Calculated properties

With DFT (PBEsol), we obtain for Na5LiSe6 [P-62m, #189] (-0.8% uniaxial strain along [001]) a mean transverse strain ε_trans of 0.196 %.

With DFT (PBE), we obtain for YInN2 [P4/mmm, #123] (+1% uniaxial strain along [110]) a mean transverse strain ε_trans of -0.251 %.

Calculations on Li2TaNbO6 [R3, #146] (+0.8% uniaxial strain along [0001]) with DFT (PBE) yield a mean transverse strain ε_trans of -0.207 %.

Calculations on SrIn2P2 [P63/mmc, #194] (-3% uniaxial strain along [0001]) with DFT (PBEsol) yield a mean transverse strain ε_trans of 0.725 %.

Calculations on α-Si3N4 (+0.8% uniaxial strain along [0001]) with DFT (PBEsol) yield a mean transverse strain ε_trans of -0.185 %.

Calculations on GeSiCSn [R3m, #160] (+1% uniaxial strain along [0001]) with DFT (PBEsol) yield a mean transverse strain ε_trans of -0.146 %.

Calculations on MnFe2Pt4Ni5 [P4mm, #99] (+1.5% uniaxial strain along [001]) with DFT (PBEsol) yield a mean transverse strain ε_trans of -0.498 %.

Calculations on Bi3SbS3Te3 [R3m, #160] (-1% uniaxial strain along [1-100]) with PBE+D3(BJ) yield a mean transverse strain ε_trans of 0.347 %.

Calculations on Al3As2Sb [P3m1, #156] (+0.75% uniaxial strain along [1-100]) with DFT (PBEsol) yield a mean transverse strain ε_trans of -0.186 %.

With DFT (PBEsol), we obtain for MgCd3S4 [R3m, #160] (+0.8% uniaxial strain along [0001]) a mean transverse strain ε_trans of -0.244 %.

Calculations on GaS [R3m, #160] (+3.6% uniaxial strain along [0001]) with PBE+D3(BJ) yield a mean transverse strain ε_trans of -0.195 %.

With DFT (r2SCAN), we obtain for Ta2NbN3 [P3, #143] (-0.8% uniaxial strain along [11-20]) a mean transverse strain ε_trans of 0.205 %.

Calculations on ZrSn3Se8 [P-3m1] (-1.5% uniaxial strain along [1-100]) with PBE+D3(BJ) yield a mean transverse strain ε_trans of 0.506 %.

Calculations on stannite Cu2CdSiTe4 (+2.4% uniaxial strain along [110]) with DFT (PBEsol) (remark: doubtful) yield a mean transverse strain ε_trans of -0.647 %.

Calculations on ferroelectric LiTaO3 [R3c, #161] (-1% uniaxial strain along [11-20]) with DFT (PBEsol) yield a mean transverse strain ε_trans of 0.215 %.

With DFT (PBEsol), we obtain for ZrNbCN [P4/mmm] (-0.5% uniaxial strain along [001]) a mean transverse strain ε_trans of 0.072 %.

Calculations on IrO2 [P42/mnm, #136] (-4.5% uniaxial strain along [001]) with DFT (PBEsol) yield a mean transverse strain ε_trans of 1.796 %.

Calculations on FeF2 [P42/mnm, #136] (-2% uniaxial strain along [110]) with DFT (PBEsol) (remark: not the ground state) yield a mean transverse strain ε_trans of 0.860 %.

With DFT (PBEsol), we obtain for CdCoO2 [P-4m2] (-0.5% uniaxial strain along [110]) a mean transverse strain ε_trans of 0.238 %.

Calculations on Ga2AlAs2Sb [P3m1, #156] (+0.5% uniaxial strain along [11-20]) with DFT (r2SCAN) yield a mean transverse strain ε_trans of -0.112 %.

With DFT (PBEsol), we obtain for KLaTi2O6 [I-42m, #121] (+2% uniaxial strain along [001]) a mean transverse strain ε_trans of -0.578 %.

Calculations on WMoCo6 [P-6m2, #187] (-1% uniaxial strain along [0001]) with DFT (PBE) yield a mean transverse strain ε_trans of 0.241 %.

With DFT (PBEsol), we obtain for chalcopyrite BeGeP2 (+3% uniaxial strain along [001]) a mean transverse strain ε_trans of -0.758 %.

With DFT (PBEsol), we obtain for trirutile-type MgTa2O6 (+1.2% uniaxial strain along [001]) a mean transverse strain ε_trans of -0.350 %.